Simulation summary

Within DFT (r2SCAN), LaV₃SiBi (space group Amm2) is found to have a cell volume per atom of 20.5 Å³/atom.
Within DFT (r2SCAN), Fe₂ZnS₄ (space group Ama2) is found to have a cell volume per atom of 20.8 Å³/atom.